Computed values

| formula | space group | system | theory | remark | result |
|---|---|---|---|---|---|
| orthorhombic CuBSSe | I2₁2₁2₁ | - | PBEsol | - | mean electronic relative permittivity 9.392; long-wavelength refractive index (mean over directions) 3.065 |
| AlGa3N2P2 | P3m1 | on the lattice of AlGa3N2As2 | PBEsol | doubtful: differences from other cells or methods may come from unequal k-meshes, smearings or other settings | lowest optical phonon at the zone centre (negative if imaginary) 75.11 cm⁻¹ |
| HRhS2 | Pmn21 | +2% biaxial strain in the (010) plane, other dimensions held | PET-OMAD-S+D3(BJ) (machine-learned potential) | without LO-TO splitting | highest zone-center phonon 2467 cm-1 |
| Co3CuN | Pm-3m | - | LAK | - | magnetic moment 1.04 μB/atom |
| monoclinic Sn₃Ge₅ | Cm | - | HSE06 | - | theoretical band gap 0.00 eV |
| trigonal Cs₃FCl₂ | P-3m1 | - | HSE06 | - | volume 37.6 Å³/atom |
| triclinic LiAgZnSiSe₃Te | P1 | - | PBEsol | without LO-TO splitting | highest zone-center phonon 411 cm-1 |
| Ba2Mn2Ni2SbAs3 | C2 | - | PBEsol | doubtful: the cell and its end members may not have kept one structure | energy of mixing from BaMnNiAs2 and BaMnNiSb2 in the I-4m2 structure 12.39 meV/atom |
| rhombohedral InZn₃GaSe₆ | R3m | - | HSE06+D3(BJ) | - | volume 23.0 Å³/atom |
| ScAuPtZn | F-43m | - | PET-OMat-S (machine-learned potential) | - | shear modulus (Hill average) 16.26 GPa; Young's modulus (Hill average) 46.77 GPa; elastic constant C11 134.8 GPa; elastic constant C12 121.7 GPa; elastic constant C44 29.44 GPa; Poisson's ratio (Hill average) 0.438 |
| tetragonal Ti₂FeIr₂PdAl₂ | P-4m2 | (001) biaxial strain, ε = -1% | PBEsol | - | lowest optical phonon at the zone centre (negative if imaginary) 103.2 cm⁻¹ |
| monoclinic K₂YBiS₄ | P2/m | - | r2SCAN | doubtful | hole mass (harmonic mean over directions) 0.944 m_e |
| rhombohedral Pt₃Si₂ | R-3m | - | PBEsol | without LO-TO splitting | highest zone-center phonon 446 cm-1 |
| hexagonal Ta₂GeC | P6₃/mmc | - | vdW-DF2 | - | density of states within about 0.2 eV of the Fermi level 0.332 states/eV per atom |
| rhombohedral MgZn₂Sc₂O₆ | R3m | - | HISS | - | theoretical smallest direct gap 5.168 eV |
| tetragonal ZrRuCu₂ | P4/mmm | - | r2SCAN | - | resistivity from phonons at 300 K (in the basal plane) 12.63 μΩ cm; resistivity from phonons at 300 K (along c) 18.18 μΩ cm; electron-phonon coupling constant λ 0.104; electrons' mean free path at 300 K 25.98 nm |